Simulation summary

Calculations on the intermediate in the aqueous cleavage of the Al-Sb bond of AlCl2(H2O)-SbH2 (a cluster model of AlSb) by water (3 further explicit waters, in pure water, hydrolysis; at this point: with the bond broken and no new group other than water on the metal) with B3LYP-D4/C-PCM yield a Al-Sb distance (bond to the leaving group) of 4.490 Å.